{"compound": "aqueous [Sn(CH3N5)(OH)(H2O)2]⁺", "system": "distorted seesaw, singlet, ligand bound by 1 ring N, protonated at ring N; ligand, in any protonation state: 5-aminotetrazolate", "method": "B3LYP-D4/C-PCM with no outer waters", "Sn–N(ring) bond length [Å]": 2.315, "bond length R(Sn–OH) [Å]": 2.094, "shortest Sn–Ow bond distance [Å]": 2.521, "Sn–H2O bond length (max) [Å]": 2.563}